Simulation summary

At the TASK level, Si on Ga's site near the interface of SiO2 on the polar faces of GaN (3.3 Å into the GaN from interface 1, the Ga face, (0001), of GaN against SiO2) (remark: one site in one model; shallow levels aren't counted) shows a stable charge state at the VBM of GaN of 1 e and a q(EF = E_CBM), GaN of 0.00 e.
According to HISS, Ge on Ga's site with added H near the interface of Al2O3 on GaN(0001) (3.5 Å into the GaN from interface 1, the Ga face, (0001), of GaN against Al2O3) (remark: one site in one model; shallow levels aren't counted; the passivant doesn't stay bonded at the defect; its depth differs with its charge) has a stable charge state at the VBM of GaN of 2 e and a q(EF = E_CBM), GaN of 0.00 e.
According to r²SCAN, F on N's site with added H near the interface of Si3N4 on the polar faces of GaN (6.1 Å into the GaN from interface 1, the Ga face, (0001), of GaN against Si3N4) (remark: one site in one model; shallow levels aren't counted) has a stable charge state at the VBM of GaN of 3 e and a q(EF = E_CBM), GaN of 1 e.